Formula, Space group, Case, Functional, Remark, Result
PtNi5Se8, #119, "neutral point defect Se(i), 28-atom cell, from the pure elements", DFT (LDA), doubtful: it includes the strain energy of another functional's geometry, formation energy 1.61 eV
WP2, #12, "(010) facet, 9.4 Å film", hybrid DFT (HSE06), doubtful: it includes the strain energy of another functional's geometry, surface energy 2.00 J/m²
AuInSn, #216, -, DFT (LDA), -, elastic constant C44 16.68 GPa; Poisson's ratio (Hill average) 0.403; longitudinal speed of sound in a polycrystal 3.275 km/s; transverse speed of sound in a polycrystal 1.322 km/s; elastic Debye temperature 155.5 K
CoB, #141, "(110) facet, 4.1 Å film", r²SCAN+rVV10, -, work function 5.32 eV
YbCuAs2, P4/nmm, "(100) surface, 5.8 Å film", PET-OMat-S (machine-learned potential), -, surface energy 1.15 J/m²
Y2AsSb, #194, -, PET-MAD-S 1.6 (machine-learned potential), -, formation energy -1.58 eV per atom
Ca4Ag2Ga, #166, "(10-11) facet, 8.8 Å film", DFT (r2SCAN), -, mean distance to the nearest neighbour 3.041 Å; distance between the film's outermost nuclei 7.674 Å; shortest distance between two atoms 3.000 Å
Mg2YSc3Pd6, #107, -, DFT (PBEsol), -, density of states within about 0.4 eV of the Fermi level 0.529 states/eV per atom; shear modulus (Hill average) 35.83 GPa; Young's modulus (Hill average) 97.00 GPa; highest zone-centre vibration of the computed cell 286.1 cm⁻¹; energy of mixing from MgSc2Pd3 and MgY2Pd3 in the P4/mmm structure 10.85 meV/atom; Poisson's ratio (Hill average) 0.353
NiTeO4, #74, "(110) facet, 6.4 Å film", HISS, not the ground state, electron affinity 5.39 eV
Ti4Ru, R-3m, "(11-20) surface, 8.8 Å film", DFT (r2SCAN), -, mean distance to the nearest neighbour 2.541 Å; distance between the film's outermost nuclei 6.868 Å; shortest distance between two atoms 2.520 Å
Hf6NbC4N3, Cm, "neutral N-on-C antisite (site 1 of 4), 42-atom cell, from the pure elements", hybrid DFT (HSE06), doubtful: it includes the strain energy of another functional's geometry, formation energy -1.77 eV
RhNi2Te6, P-31m, -, vdW-DF3-opt1, -, density of states within about 0.2 eV of the Fermi level 0.459 states/eV per atom